crystal	functional	remark	Ec − EF at the interface [eV]	EF − Ev at the interface [eV]	expt.
rhombohedral Ni3C(10-14) on a cubic AlSb(100) substrate	r2SCAN+rVV10 with HSE06 band edges	this method failed a lab check: a barrier's change between two metals on one substrate	1.03	0.526	-
single-layer antimonene/TaS2	r2SCAN+rVV10 with HSE06 band edges	this method failed a lab check: a barrier's change between two contacts, against spectra	1.64	-0.175	-
Pm-3m TiRu(110) on P63mc AlN(11-20)	r2SCAN+rVV10 with HSE06 band edges	this method failed a lab check: a barrier's change between two metals on one substrate	2.62	3.03	-
cubic YbHg(110) on a cubic AlSb(110) substrate	r2SCAN+rVV10 with HSE06 band edges	this method failed a lab check: a barrier's change between two metals on one substrate	0.931	0.624	-
hexagonal LaGa2(0001) on a cubic BaF2(111) substrate	r2SCAN+rVV10 with HSE06 band edges	this method failed a lab check: a barrier's change between two metals on one substrate	1.02	7.81	-
Er3Si5–GaSb(100) interface	r2SCAN with HSE06 band edges	this method failed a lab check: a barrier's change between two contacts on one III–V crystal; this method failed a lab check: a barrier's change between two nitrides or other such compounds on Si or Ge; 4f levels left out	0.287	0.250	-
hexagonal YCu5(10-10) on a hexagonal AlN(11-20) substrate	r2SCAN+rVV10 with HSE06 band edges	this method failed a lab check: a barrier's change between two metals on one substrate	2.64	3.01	-
P42/mnm IrO2(110) on P42/mnm ZnF2(100), fit 2	r2SCAN+rVV10 with HSE06 band edges	this method failed a lab check: a barrier's change between two metals on one substrate	1.29	4.86	-
cubic Al(111) on a tetragonal CuAlS2(101) substrate	r2SCAN+rVV10 with HSE06 band edges	this method failed a lab check: a barrier's change between two metals on one substrate	1.53	1.61	-
hexagonal Co(0001) on a trigonal Mg4Nb2O9(0001) substrate	r2SCAN+rVV10 with HSE06 band edges	this method failed a lab check: a barrier's change between two metals on one substrate	2.42	2.83	-
hexagonal WC(10-10) on a rhombohedral CuAlO2(01-12) substrate	r2SCAN+rVV10 with HSE06 band edges	this method failed a lab check: a barrier's change between two metals on one substrate	2.32	1.18	-
cubic Ag(110) on a cubic BaZrO3(100) substrate, lattice match 2	r2SCAN+rVV10 with HSE06 band edges	this method failed a lab check: a barrier's change between two metals on one substrate	1.24	3.44	-
hexagonal Ru(10-10) on a cubic SrTiO3(100) substrate	r2SCAN+rVV10 with HSE06 band edges	this method failed a lab check: a barrier's change between two metals on one substrate	0.648	2.69	Ru on SrTiO3: Schottky barrier for electrons = 1.5 eV (film, approximate, internal photoemission)
Re–BAs(110) interface	r2SCAN with HSE06 band edges	this method failed a lab check: a barrier's change between two contacts on one III–V crystal; this method failed a lab check: a barrier's change between two nitrides or other such compounds on Si or Ge	1.27	0.491	-
Ir2Si on Si(111)	r2SCAN with HSE06 band edges	-	0.804	0.315	-
P63/mmc Ti(0001) on Fm-3m CeO2(111)	r2SCAN+rVV10 with HSE06 band edges	this method failed a lab check: a barrier's change between two metals on one substrate	0.693	2.78	-
P63/mmc Ta2AlC(0001) on Fm-3m Li3Sb(110), fit 3	r2SCAN+rVV10 with HSE06 band edges	this method failed a lab check: a barrier's change between two metals on one substrate	0.0815	0.947	-
I4/mmm In(001) on I-42d AgGaS2(110)	r2SCAN+rVV10 with HSE06 band edges	this method failed a lab check: a barrier's change between two metals on one substrate	0.942	1.33	-
Gd on BAs(110)	r2SCAN with HSE06 band edges	this method failed a lab check: a barrier's change between two contacts on one III–V crystal; this method failed a lab check: a barrier's change between two nitrides or other such compounds on Si or Ge; 4f levels left out	1.41	0.349	-
hexagonal ThIr5(0001) on a hexagonal WSe2(0001) substrate	r2SCAN+rVV10 with HSE06 band edges	this method failed a lab check: a barrier's change between two metals on one substrate	0.704	0.712	-
Re on Si(001)	r2SCAN with HSE06 band edges	-	0.462	0.657	Re on Si: Schottky barrier for electrons = 0.75 eV (lightly doped n-type, diode saturation current)
Mo3Si–Si(111) interface	r2SCAN with HSE06 band edges	-	0.625	0.494	-
Fd-3m NdMg2(111) on P63mc GaN(0001)A, fit 2	r2SCAN+rVV10 with HSE06 band edges	this method failed a lab check: a barrier's change between two metals on one substrate; 4f levels left out	1.42	1.78	-
hexagonal WN(10-10) on a cubic Ge(111) substrate, lattice match 3	r2SCAN+rVV10 with HSE06 band edges	this method failed a lab check: a barrier's change between two metals on one substrate	0.747	-0.0756	-